- amorphous InGaZnO4 (cooled at 3 K/ps), Ga atom (bonded to 5 O at 1.88 to 2.18 Å), defect-free, quenched sample 1: r²SCAN (remark: such values missed their lab check; a learned potential made the glass; the sign means little, as η is near 1) quadrupole coupling C_Q of ⁷¹Ga -16.5 MHz, field-gradient asymmetry η 0.91
- a-In–Ga–Zn–O with cation ratio In:Ga:Zn = 1:4:1, Ga atom (bonded to 5 O; 3.06 Å from the defect) at an O vacancy holding one H (charge +1; as H on metal; the missing O was bonded to 3 Ga; nearest metals Ga at 1.8 Å, Ga at 2.0 Å, Ga at 2.2 Å, Ga at 3.1 Å and Zn at 3.1 Å): HSE06 on r2SCAN geometries (remark: such values missed their lab check; a learned potential made the glass) quadrupole coupling C_Q of ⁷¹Ga -20.2 MHz
- a-In–Ga–Zn–O with cation ratio In:Ga:Zn = 1:3:2, Ga atom (bonded to 4 O; 3.18 Å from the defect) at an O vacancy (charge 0; the missing O was bonded to 2 In and 1 Ga; nearest metals In at 1.6 Å, Ga at 1.9 Å, In at 2.0 Å, Ga at 3.2 Å and Ga at 3.2 Å): r²SCAN (remark: such values missed their lab check; a learned potential made the glass; the sign means little, as η is near 1) quadrupole coupling C_Q of ⁷¹Ga 14.3 MHz, field-gradient asymmetry η 0.96
- a-In-Ga-O (cation ratio In:Ga = 3:1), Ga atom (bonded to 5 O; 3.90 Å from the defect) at an O vacancy holding one H (charge -1; as H on metal; the missing O was bonded to 1 In and 2 Ga; nearest metals Ga at 1.7 Å, Ga at 1.9 Å, In at 2.0 Å, In at 3.2 Å and Ga at 3.2 Å): HSE06 on r2SCAN geometries (remark: such values missed their lab check; a learned potential made the glass; it may ionize in a larger cell; metals trap two of the electrons, and in HSE06 such forms are almost never as stable as charge +1) quadrupole coupling C_Q of ⁷¹Ga 9.4 MHz
- amorphous form of Ga2O3, Ga atom (bonded to 4 O; to 5 O without the defect; 2.30 Å from the defect) at an O vacancy holding one H (charge +1; as H on metal; the missing O was bonded to 4 Ga; nearest metals Ga at 1.8 Å, Ga at 2.1 Å, Ga at 2.2 Å, Ga at 2.3 Å and Ga at 3.4 Å): r²SCAN (remark: such values missed their lab check; a learned potential made the glass) quadrupole coupling C_Q of ⁷¹Ga -16.8 MHz, field-gradient asymmetry η 0.88
- a-Ga-Zn-O (cation ratio Ga:Zn = 2:1), Ga atom (bonded to 4 O; 3.59 Å from the defect) at interstitial H (charge -1; as a hydroxyl; nearest metals Ga at 2.5 Å, Ga at 2.5 Å, Zn at 2.6 Å, Zn at 2.7 Å and Ga at 3.1 Å): HSE06 on r2SCAN geometries (remark: such values missed their lab check; a learned potential made the glass; metals trap two of the electrons, and in HSE06 such forms are almost never as stable as charge +1; includes a lasting rearrangement of the glass) quadrupole coupling C_Q of ⁷¹Ga -14.5 MHz
- amorphous In-Ga oxide (In:Ga = 1:5), Ga atom (bonded to 5 O; 3.24 Å from the defect) at interstitial H (charge -1; as H on metal; nearest metals Ga at 1.6 Å, Ga at 2.6 Å, Ga at 3.1 Å, Ga at 3.2 Å and Ga at 3.3 Å): HSE06 on r2SCAN geometries (remark: such values missed their lab check; a learned potential made the glass; usually not the lowest form at this charge) quadrupole coupling C_Q of ⁷¹Ga 25.5 MHz
- a-In-Ga-O (cation ratio In:Ga = 1:2), Ga atom (bonded to 4 O; 3.65 Å from the defect) at an O vacancy (charge +2; the missing O was bonded to 1 In and 2 Ga; nearest metals Ga at 1.7 Å, Ga at 1.9 Å, In at 2.2 Å, In at 3.2 Å and Ga at 3.5 Å): LAK on r2SCAN geometries (remark: such values missed their lab check; a learned potential made the glass) quadrupole coupling C_Q of ⁷¹Ga -13.7 MHz